monoclinic Si2Se3 [C2] by r2SCAN → modulus of rigidity 9 GPa, Young's modulus E 23 GPa
triclinic LiBe5NOF12 [P1] by r2SCAN+rVV10 → modulus of rigidity 15 GPa, Young's modulus E 37 GPa
monoclinic MgIrAs [C2/m] by r2SCAN+rVV10 → modulus of rigidity 32 GPa, Young's modulus E 87 GPa
hexagonal RaGeO3 [P6_3/mmc] by r2SCAN → modulus of rigidity 30 GPa, Young's modulus E 81 GPa
RbLuF4 [Cmcm] by r2SCAN → modulus of rigidity 18 GPa, Young's modulus E 45 GPa
rhombohedral Bi4Ti3O12 [R-3] by r2SCAN → modulus of rigidity 81 GPa, Young's modulus E 206 GPa
monoclinic DySi3O [P2_1/m] by r2SCAN+rVV10 → modulus of rigidity 35 GPa, Young's modulus E 93 GPa
orthorhombic Sc2SnSe4 [Cmcm] by r2SCAN+rVV10 → modulus of rigidity 29 GPa, Young's modulus E 74 GPa
VMo3N [P4/nmm] by r2SCAN → modulus of rigidity 122 GPa, Young's modulus E 315 GPa
cubic NaBiMo2O6 [Fm-3m] by r2SCAN → modulus of rigidity 52 GPa, Young's modulus E 143 GPa
orthorhombic CsMgAlF6 [Imma] by r2SCAN → modulus of rigidity 43 GPa, Young's modulus E 106 GPa
hexagonal ZrNiGe [P-62m] by r2SCAN → modulus of rigidity 70 GPa, Young's modulus E 183 GPa
trigonal BeWSiO6 [P312] by r2SCAN → modulus of rigidity 191 GPa, Young's modulus E 468 GPa
orthorhombic TaMoB2 [Amm2] by r2SCAN → modulus of rigidity 210 GPa, Young's modulus E 514 GPa
hexagonal W2Se3S [P-6m2] by r2SCAN+rVV10 → modulus of rigidity 39 GPa, Young's modulus E 95 GPa
tetragonal DyCuAu [I4mm] by PBEsol → modulus of rigidity 32 GPa, Young's modulus E 87 GPa
Zr2O3S [Pcca] by r2SCAN → modulus of rigidity 92 GPa, Young's modulus E 237 GPa
Hf2SnO6 [Pbcn] by r2SCAN → modulus of rigidity 85 GPa, Young's modulus E 222 GPa
tetragonal Cr2RuO6 [P4_2/mnm] by r2SCAN+U → modulus of rigidity 106 GPa, Young's modulus E 276 GPa
orthorhombic MgZnSc6Ti8N16 [Pmm2] by r2SCAN → modulus of rigidity 179 GPa, Young's modulus E 433 GPa
monoclinic Ge7Si [Pm] by r2SCAN → modulus of rigidity 52 GPa, Young's modulus E 126 GPa
pseudobrookite MgTi2O5 by r2SCAN → modulus of rigidity 79.3 GPa, Young's modulus E 207 GPa [lab value: Young's modulus 250 GPa (298 K)]
IrGaGe [P4mm] by PBEsol → modulus of rigidity 58 GPa, Young's modulus E 155 GPa
rhombohedral Si2B3O6N [R32] by r2SCAN → modulus of rigidity 27 GPa, Young's modulus E 64 GPa
orthorhombic Mo2RuAl4B2 [Cmmm] by r2SCAN → modulus of rigidity 145 GPa, Young's modulus E 353 GPa
rhombohedral ScTi2B4C [R-3m] by r2SCAN → modulus of rigidity 228 GPa, Young's modulus E 515 GPa
tetragonal SrFeO4 [I4_1/a] by r2SCAN+U → modulus of rigidity 27 GPa, Young's modulus E 73 GPa
trigonal Ba3Pd2 [P-3m1] by r2SCAN → modulus of rigidity 7 GPa, Young's modulus E 18 GPa
orthorhombic MgHf2N3 [Immm] by r2SCAN → modulus of rigidity 178 GPa, Young's modulus E 427 GPa
rhombohedral CaCdFeTaO6 [R3] by r2SCAN+U → modulus of rigidity 79 GPa, Young's modulus E 206 GPa
Cu2Se [P4212] by r2SCAN+rVV10 → modulus of rigidity 24 GPa, Young's modulus E 58 GPa
cubic SrPt3O4 [Pm-3n] by r2SCAN → modulus of rigidity 70 GPa, Young's modulus E 189 GPa